First-principles data

S at the Σ9 symmetric tilt GB in fcc Rh with boundary plane (221) and tilt axis [1-10] (interstitial segregant, 2.31 atoms/nm² of boundary) was studied in LAK + Landauer transport (remark: the same calculation in r2SCAN missed its lab check on pure metals' clean boundaries; may not be converged), where its additional specific resistance due to the solute equals 0.088 fΩ m², its resistance–area product (RA) equals 0.484 fΩ m², its average electron reflection coefficient equals 52.4 % and its Landauer conductance per unit cross-sectional area equals 1.082 ×10¹⁵ S/m².

a two-atom system of uncharged Ge and Zr in free space (lowest electronic state found, positive when Zr carries the partial positive charge) was studied in scalar-relativistic r2SCAN, where its electric dipole moment μ(r = 0.7 Å) equals 4.33 D, its electric dipole moment μ(r = 0.8 Å) equals 4.66 D, its electric dipole moment μ(r = 0.9 Å) equals 4.78 D, its electric dipole moment μ(r = 1 Å) equals 4.71 D, its electric dipole moment μ(r = 1.1 Å) equals 4.56 D and its electric dipole moment μ(r = 1.2 Å) equals 4.39 D.

Within PBEsol on r2SCAN geometries, silver diffusion by exchange with a vacancy in tetragonal molybdenum nitride Mo2N in No. 141 (substitutional on the Mo site, paired with V_Mo) (remark: not checked against measurements; the host's order may not be its lowest; the perfect host can distort, which makes this less sure; may not be converged with the cell's size) is found to have an impurity–vacancy binding energy (positive if attractive) of 0.52 eV.

Within hybrid DFT (HSE06), tetragonal Pd-Bi compound PdBi2 in No. 139 (r2SCAN-relaxed structure) (remark: without dispersion, so weakly bound layers or chains may lie too far apart; the lattice has imaginary phonons at 295 K in one or more functionals) is found to have a specific Sharvin conductance, (001) plane of 0.532 ×10¹⁵ S/m², a specific Sharvin conductance, (100) plane of 0.604 ×10¹⁵ S/m², a specific Sharvin conductance, (110) plane of 0.648 ×10¹⁵ S/m², a specific Sharvin conductance, (101) plane of 0.610 ×10¹⁵ S/m² and a specific Sharvin conductance, (111) plane of 0.647 ×10¹⁵ S/m².